GGA-PBE run on BAlP2 (R3m), (11-20) surface, 5.3 Å film finished: theoretical minimum vertical band gap = 0.861 eV